{"formula": "perovskite SrZrO3 with 1 Bi for Sr and 1 Na for Sr in 8 formula units", "case": "lowest arrangement found, stress-free, space group P1, pseudocubic axes a ≤ b ≤ c", "xc": "PBEsol", "remark": "not checked against measurements; functionals give different space groups; the cell is polar, so this may be a frozen ferroelectric's response; includes local shifts around the defects", "ionic polarization calculated from formal charges [μC cm⁻²]": 8.4}
{"formula": "anatase TiO2 with 1 Er for Ti and 1 F for O in 16 formula units", "case": "lowest arrangement found, stress-free, space group Pmm2, the ideal anatase cell's axes a ≤ b", "xc": "LDA", "remark": "not checked against measurements; functionals disagree on whether it's polar; the cell is polar, so this may be a frozen ferroelectric's response; includes local shifts around the defects", "ionic polarization calculated from formal charges [μC cm⁻²]": 1.9}
{"formula": "perovskite CaTiO3 with 1 La for Ca and 1 Li for Ca in 8 formula units", "case": "lowest arrangement found, stress-free, space group Pm, pseudocubic axes a ≤ b ≤ c", "xc": "LDA", "remark": "not checked against measurements; the perovskite cell's tilts and polarity may come from its cation order; the cell is polar, so this may be a frozen ferroelectric's response; includes local shifts around the defects", "ionic polarization calculated from formal charges [μC cm⁻²]": 18.0}
{"formula": "perovskite SrZrO₃ with 2 Bi substituting for Sr and 1 Sr vacancy per 8 formula units", "case": "lowest-energy configuration found, zero stress, space group Pm, pseudocubic axes with a ≤ b ≤ c", "xc": "r²SCAN+rVV10", "remark": "not checked against measurements; the cell is polar, so this may be a frozen ferroelectric's response; includes local shifts around the defects", "ionic polarization calculated from formal charges [μC cm⁻²]": 10.0}
{"formula": "periodic anatase TiO₂/SiO₂ (001) heterostructure", "case": "repeat unit of 5 then 1 cation planes, zero applied stress, space group I4̄m2, ideal anatase parent-cell axes, a ≤ b", "xc": "PBEsol", "remark": "not checked against measurements; functionals give different space groups", "ionic polarization calculated from formal charges [μC cm⁻²]": 0.0}
{"formula": "periodic anatase TiO₂/ZrO₂ (001) heterostructure", "case": "5:1 cation-plane layering, unstressed cell, C2221 symmetry, ideal anatase cell axes, a ≤ b", "xc": "LDA", "remark": "not checked against measurements; functionals disagree on whether it's polar", "ionic polarization calculated from formal charges [μC cm⁻²]": 0.0}
{"formula": "rutile TiO₂ supercell (8 formula units) containing 1 oxygen vacancy and 1 Mg substituting for Ti", "case": "lowest-energy configuration found, (101) film coherently strained to RuO₂, space group P1, ideal rutile axes", "xc": "r²SCAN+rVV10", "remark": "not checked against measurements; for one orientation of the dopants; the film keeps a shear from its dopants' order; undoped rutile TiO2 comes out much too soft; includes local shifts around the defects", "ionic polarization calculated from formal charges [μC cm⁻²]": 14.4}
{"formula": "rutile TiO₂ codoped with 3 P_Ti and 1 Li_Ti per 16 f.u.", "case": "most stable configuration found, cell and ions fully relaxed, P1 symmetry, ideal rutile axes (a ≤ b)", "xc": "LDA", "remark": "not checked against measurements; the rutile cell can't hold a distortion that may lower it; the cell is polar, so this may be a frozen ferroelectric's response; undoped rutile TiO2 comes out much too soft; includes local shifts around the defects", "ionic polarization calculated from formal charges [μC cm⁻²]": 37.3}